First-principles data

WSeS, nanosheet | LDA (remark: doubtful: it includes the strain energy of another functional's geometry) | alloy formation energy referenced to the corresponding WSe2 and WS2 sheets: -2.27 meV/atom
W3Se4S2, sheet | GGA-PBE (remark: doubtful: it includes the strain energy of another functional's geometry) | alloy formation energy referenced to the corresponding WSe2 and WS2 sheets: -2.026 meV/atom
W3Se5S, nanosheet | GGA-PBE (remark: doubtful: it includes the strain energy of another functional's geometry) | alloy formation energy referenced to the corresponding WSe2 and WS2 sheets: -0.014 meV/atom